{"compound": "Ta2C", "space_group": "P-3m1, trigonal", "system": "vacancy-mediated migration of chromium, substituting for Ta, as a complex with a vacant Ta site", "method": "optB86b-vdW on r²SCAN geometries", "magnetic moment of Cr (at the transition state) [μB]": 0}